Simulation summary

formula & functional & remark & result \\
\hline
film of RuO$_2$(100) (P4$_2$/mnm) on AlTi$_4$N$_3$(0001) (P6$_3$/mmc) & r2SCAN+rVV10 & - & work of separation per unit area 5.96 J/m²; d$_{min}$ (film–substrate) 1.90 Å; junction contact potential 0.91 eV \\
ErAs on BP(110) & r2SCAN with HSE06 band edges & this method failed a lab check: a barrier's change between two contacts on one III–V crystal; this method failed a lab check: a barrier's change between two nitrides or other such compounds on Si or Ge; 4f levels left out & Schottky barrier Φ$_n$ 1.36 eV; Schottky barrier Φ$_p$ 0.59 eV \\
InP(110) (F$\bar{4}$3m) on a ZnSe(110) (F$\bar{4}$3m) substrate & r2SCAN+rVV10 with HSE06 band edges & this method missed its lab check & CBM of InP relative to ZnSe -0.38 eV \\
film of VNi$_3$(101) (I4/mmm) on Cu$_2$HgSiSe$_4$(110) (Pmn2$_1$) & r2SCAN+rVV10 & - & d$_{min}$ (film–substrate) 2.21 Å; interface dipole potential step ΔV -0.77 eV \\
In$_{0.8125}$Ga$_{0.1875}$As$_{0.9375}$Sb$_{0.0625}$/GaSb on GaSb(001) & HSE06 + spin-orbit coupling & - & CBM of GaSb relative to In$_{0.8125}$Ga$_{0.1875}$As$_{0.9375}$Sb$_{0.0625}$ 0.860 eV; VBM of In$_{0.8125}$Ga$_{0.1875}$As$_{0.9375}$Sb$_{0.0625}$ relative to GaSb -0.450 eV; calculated E$_g$(In$_{0.8125}$Ga$_{0.1875}$As$_{0.9375}$Sb$_{0.0625}$) 0.179 eV; calculated E$_g$(GaSb) 0.589 eV \\
Cm B4C(010) on C2/m As2Te3(100) & r2SCAN+rVV10 with HSE06 band edges & - & VBM of B$_4$C relative to As$_2$Te$_3$ -1.18 eV; CBM of B$_4$C relative to As$_2$Te$_3$ 1.94 eV \\
PbS(100) (Fm$\bar{3}$m) on an InGaP$_2$(100) (P$\bar{4}$m2) [zincblende (110)] substrate & r2SCAN+rVV10 with HSE06 band edges & - & VBM of PbS relative to InGaP$_2$ 0.27 eV \\
Ag$_2$SiO$_3$(001) (P2$_1$2$_1$2$_1$) with a TaAs$_2$(10$\bar{1}$) (C2/m) overlayer & r2SCAN+rVV10 with HSE06 band edges & this method failed a lab check: a barrier's change between two metals on one substrate & Schottky barrier Φ$_n$ 0.32 eV; Schottky barrier Φ$_p$ 1.70 eV \\
MgAg contact to Si(111) & r²SCAN & - & interfacial energy per unit area (γ$_{int}$) 0.66 J/m² \\
Na(110) deposited on Ta-terminated ε-Fe2N-type Ta$_2$N(10$\bar{1}$1) & r2SCAN+rVV10 & - & interface separation energy 1.57 J/m²; adhesion energy W$_{ad}$ (capped at twice the metal's surface energy) 0.53 J/m²; Young's contact angle 0 deg; film–substrate separation 2.09 Å \\
film of YSi$_2$(11$\bar{2}$0) (P6/mmm) on Co$_2$FeAl(111) (Fm$\bar{3}$m) & r2SCAN+rVV10 & - & work of separation per unit area 4.08 J/m²; d$_{min}$ (film–substrate) 2.22 Å; junction contact potential -0.24 eV \\
NbIr on Ge(001) & r2SCAN with HSE06 band edges & this method failed its lab check & Schottky barrier Φ$_n$ 0.46 eV; Schottky barrier Φ$_p$ 0.19 eV \\